DFT results

Calculations on a Ga atom (bonded to 4 O; 3.06 Å from the defect) at interstitial H (charge +1; as a hydroxyl; nearest metals Ga at 2.4 Å, Ga at 2.5 Å, Ga at 2.9 Å, In at 3.0 Å and Ga at 3.1 Å) in a-InGaO (In:Ga = 1:5) with r²SCAN (remark: such values missed their lab check; a learned potential made the glass; includes a lasting rearrangement of the glass) yield a ⁷¹Ga QCC (C_Q) of -20.0 MHz and a ηQ of 0.45.